DFT results

Calculations on MgAg3Ga intermetallic (P2_1/c, #14) with r2SCAN yield an abs(C_Q) for Ga of 7.53 MHz and a highest ν_NQR(Ga) of 4.27 MHz. With r2SCAN, we obtain for La2Zn3InAl4 intermetallic (P-4m2, #115) an abs(C_Q) for In of 171 MHz and a highest ν_NQR(In) of 28.5 MHz. With r2SCAN+rVV10, we obtain for GdRbTeS (R3m, #160) an abs(C_Q) for S of 1.16 MHz and a highest ν_NQR(S) of 0.578 MHz. Calculations on lithium digermanate (Li2Ge2O5) (Ccc2, #37) with r2SCAN yield an abs(C_Q) for Ge of 44.7 MHz and a highest ν_NQR(Ge) of 7.37 MHz. Calculations on GaVMoO6 (P42nm) with r2SCAN+U yield an abs(C_Q) for V of 5.53 MHz, a highest ν_NQR(V) of 1.17 MHz, a principal component of the electric field gradient at the molybdenum site of -4.34 ×10²¹ V/m², an asymmetry parameter of the electric field gradient at Mo of 0.13, an abs(C_Q) for Mo of 2.31 MHz and a highest ν_NQR(Mo) of 0.690 MHz. Calculations on In2(N2H6)F8·2H2O (P-1, #2) with r2SCAN+rVV10 yield an abs(C_Q) for In of 61.8 MHz, a highest ν_NQR(In) of 9.93 MHz, a principal component of the electric field gradient at the oxygen site of -11.8 ×10²¹ V/m², an asymmetry parameter of the electric field gradient at O of 0.63, an abs(C_Q) for O of 7.31 MHz and a highest ν_NQR(O) of 2.06 MHz. Calculations on Ni5GaB2 (nickel gallium boride) (Immm, #71) with r2SCAN yield an abs(C_Q) for B of 0.307 MHz and a highest ν_NQR(B) of 0.155 MHz. With r2SCAN, we obtain for InSb4F13 (I-4) an abs(C_Q) for Sb of 486 MHz and a highest ν_NQR(Sb) of 145 MHz.